First-principles data

RuSrGe in P4/nmm by r2SCAN+rVV10 => net magnetic moment 0.00 μB per atom